Task: estimate the DFT-r2SCAN result for the (001) surface of Ta3Ag2Au2 (space group I4/mmm).
Answer: surface energy 1.06 J/m²

Task: estimate the r2SCAN+rVV10 result for the (111) facet of AsS₃ (space group I2₁3, No. 199) (remark: may be polar).
Answer: surface energy 0.42 J/m²

Q: What does DFT-r2SCAN give for the (001) facet of Ta₂CoAu (space group P4/nmm, No. 129)?
A: The surface energy is 1.12 J/m².

Q: What does DFT-r2SCAN give for the (11-26) surface of HgTiO3 (space group R-3c)?
A: The surface energy is 0.73 J/m².

Q: What does r2SCAN+rVV10 give for the (010) facet of FeW₄(N₂)₂(N₃)₂₂Br (space group P1, No. 1)?
A: The surface energy is 0.10 J/m².

Task: estimate the DFT-r2SCAN result for the (100) facet of Zn₂PtO₄ (space group P4₁22, No. 91).
Answer: surface energy 1.55 J/m²

Task: estimate the r2SCAN+U result for the (101) facet of Mn₂FeSbO₆ (space group P2₁/c, No. 14).
Answer: surface energy 1.12 J/m²

Q: What does DFT-r2SCAN give for the (001) facet of CsRh₆Al₄Bi₂ (space group P4/mmm, No. 123)?
A: The surface energy is 0.25 J/m².